DFT results

A (110)-oriented surface of Pb6S5Te (P2/m) (3.7 Å film) was studied in MACE-MPA-0 (machine-learned potential), where its surface energy equals 0.4 J/m2. The (100) surface of BaAg2Al2 (P4/nmm) (4.6 Å film) was studied in DFT (r2SCAN), where its surface energy equals 0.8 J/m2. In experiments on CaCO3 (R-3c), the surface energy is 0.23 J/m² (single crystal, solid-vapour). Within r2SCAN+rVV10, a (001)-oriented surface of calcium carbonate (CaCO3) (P-1) (6.2 Å film) (remark: doubtful) is found to have a surface energy of 0.5 J/m2. A (100)-oriented surface of TaAuAl (P4/nmm) (8.5 Å film) was studied in PET-OMat-S (machine-learned potential), where its surface energy equals 1.7 J/m2. Within DFT (PBEsol), a (100)-oriented surface of RbMgBi (P4/nmm) (9.9 Å film) is found to have a surface energy of 0.4 J/m2. Within DFT (PBEsol), a (100)-oriented surface of NdNi2Sb2 (P4/nmm) (4.4 Å film) is found to have a surface energy of 0.8 J/m2. Within DFT (PBEsol), a (100)-oriented surface of BaAl2Sn2 (P4/nmm) (7.6 Å film) is found to have a surface energy of 0.5 J/m2. Within PET-OMat-S+D3(BJ) (machine-learned potential), a (110)-oriented surface of chalcopyrite GaAlAs2 (18.0 Å film) is found to have a surface energy of 0.9 J/m2. The (11-20) surface of CsBiSTe (R3m) (13.0 Å film) was studied in hybrid DFT (HSE06), where its surface energy equals 0.1 J/m2. A (11-20)-oriented surface of Pt2NiCuAl6 (P3m1) (6.2 Å film) was studied in hybrid DFT (HSE06) (remark: doubtful: it includes the strain energy of another functional's geometry), where its surface energy equals 1.6 J/m2. Within optPBE-vdW, a (010)-oriented surface of Ag2H2F5 (Immm) (9.6 Å film) (remark: doubtful: it includes the strain energy of another functional's geometry) is found to have a surface energy of 0.2 J/m2. A (100)-oriented surface of NbCo3 (Pmmn) (8.2 Å film) was studied in MACE-MPA-0 (machine-learned potential), where its surface energy equals 2.1 J/m2. Within PET-OMAD-S (machine-learned potential), the (101) surface of TaRh (P4/mmm) (9.1 Å film) (remark: doubtful: the cells may differ in a second way, such as a distortion that only some of them made, so their differences needn't come from the stated change) is found to have a surface energy of 2.4 J/m2. A (11-20)-oriented surface of CdAlAsSe (R3m) (6.2 Å film) was studied in LAK (remark: doubtful: it includes the strain energy of another functional's geometry), where its surface energy equals 0.6 J/m2. A (10-10)-oriented surface of Li3LaAs2 (P-3m1) (18.7 Å film) was studied in PET-OMat-S (machine-learned potential), where its surface energy equals 1.0 J/m2. The (100) surface of La3B2N4 (Immm) (7.2 Å film) was studied in r2SCAN+SOC, where its surface energy equals 1.4 J/m2. A (100)-oriented surface of MgZn2S2Te (Imm2) (10.0 Å film) was studied in MS0 (remark: doubtful: it includes the strain energy of another functional's geometry), where its surface energy equals 0.3 J/m2. A (100)-oriented surface of Ga2AsSb (Pmn2_1) (8.3 Å film) was studied in DFT (r2SCAN), where its surface energy equals 0.6 J/m2. Within MACE-MPA-0 (machine-learned potential), a (010)-oriented surface of NbVSb4 (Cm) (3.6 Å film) is found to have a surface energy of 0.8 J/m2. A (100)-oriented surface of Zr2AuAl2 (P4/mbm) (19.7 Å film) was studied in DFT (PBEsol), where its surface energy equals 2.0 J/m2. Within HISS, a (001)-oriented surface of V10Mn (C2/m) (9.7 Å film) (remark: doubtful: it includes the strain energy of another functional's geometry) is found to have a surface energy of 2.9 J/m2. A (111)-oriented surface of K2PtCl6-type rubidium hafnium chloride (17.5 Å film) was studied in r2SCAN+rVV10, where its surface energy equals 0.2 J/m2. Within TM, the (100) surface of HfRuNiSi2 (I-4m2) (5.7 Å film) (remark: doubtful: it includes the strain energy of another functional's geometry) is found to have a surface energy of 2.8 J/m2. The (101) surface of ScTi2Ru3 (P4/mmm) (11.7 Å film) was studied in mBEEF (remark: doubtful: it includes the strain energy of another functional's geometry), where its surface energy equals 2.6 J/m2. The (11-20) surface of CaZnSbH (R3m) (6.4 Å film) was studied in DFT (PBEsol), where its surface energy equals 0.6 J/m2. Within DFT (PBEsol), a (100)-oriented surface of Hf2Te3 (P2_1/m) (13.9 Å film) is found to have a surface energy of 0.7 J/m2. Within r2SCAN+rVV10, the (100) surface of Si2C (I-4m2) (6.5 Å film) is found to have a surface energy of 1.8 J/m2. The (11-20) surface of RbMgRhCl6 (P312) (6.2 Å film) was studied in HISS (remark: doubtful: it includes the strain energy of another functional's geometry), where its surface energy equals 0.3 J/m2. Within HISS, a (100)-oriented surface of Mn2Fe (C2/m) (4.3 Å film) (remark: doubtful: it includes the strain energy of another functional's geometry) is found to have a surface energy of 3.2 J/m2. The (001) surface of PdAg2 (Pnma) (4.5 Å film) was studied in BEEF-vdW (remark: doubtful: it includes the strain energy of another functional's geometry), where its surface energy equals 0.9 J/m2. A (11-20)-oriented surface of CaAg2Ga (R-3m) (11.3 Å film) was studied in DFT (PBEsol), where its surface energy equals 1.0 J/m2. A (001)-oriented surface of ScRhAs (Pnma) (3.7 Å film) was studied in PET-MAD-S 1.6 (machine-learned potential), where its surface energy equals 1.6 J/m2.